Within HSE06, a (100)-oriented LaPdSb<sub>2</sub> surface in P4/nmm, no. 129 (4.5 Å film) is found to have a work function Φ of 4.11 eV.
Neutral antisite sodium on the hafnium sublattice (site 2 of 2) in NaBiHf<sub>2</sub>O<sub>6</sub> in R3, no. 146 (40-atom cell) was studied in r2SCAN, where its net spin magnetic moment per cell equals 1 μB and its largest atomic spin magnetic moment equals 0.204 μB.
Within EAM (force field), a (001)-oriented Ag<sub>4</sub>Cu surface in Cmcm, no. 63 (6.0 Å film) is found to have a surface energy σ of 0.96 J m⁻².
Within r2SCAN, Co<sub>3</sub>In in Pm-3m, no. 221 is found to have a magnetic moment of 1.27 μB per atom.
A neutral Hf-on-Mo antisite in Hf4MoPd3 in P4/mmm (32-atom cell) was studied in rev-vdW-DF2, where its electronic DOS in a window of about ±0.4 eV centered on the Fermi energy equals 0.870 states/eV per atom.
a (100)-oriented VIr<sub>8</sub> surface in I4/mmm, no. 139 (8.1 Å film) was studied in HSEsol (remark: doubtful: it includes the strain energy of another functional's geometry), where its surface energy σ equals 3.65 J m⁻².
Within PBEsol, the (111) surface of Ti3Ga in Pm-3m (13.7 Å film) is found to have a surface energy σ of 2.08 J m⁻².
Within r2SCAN, a (010)-oriented SrScAgTe<sub>3</sub> surface in P2<sub>1</sub>/m, no. 11 (8.5 Å film) is found to have a conduction band minimum below the vacuum level of 3.52 eV.
Within r2SCAN, Cs<sub>2</sub>LiAgBr<sub>2</sub>Cl<sub>2</sub> in Pmm2, no. 25 is found to have an electron effective mass m* of 0.39 m₀.
a (010)-oriented Hg<sub>3</sub>Se<sub>2</sub>Te surface in Cc, no. 9 (6.7 Å film) was studied in r2SCAN, where its ionization potential (IP) equals 5.35 eV.
Within HSE06, Cr<sub>4</sub>AgZnTe<sub>8</sub> in F-43m, no. 216 is found to have a magnetic moment of 0.82 μB per atom.
Within B3LYP, Ge<sub>3</sub>Bi<sub>10</sub>Se<sub>2</sub>Te<sub>21</sub> in P3, no. 143 (far pair) (remark: doubtful) is found to have a calculated largest eigenvalue gap in the neighborhood of the Fermi level of 0.420 eV and a calculated gap between the highest occupied and lowest unoccupied levels of 0.420 eV.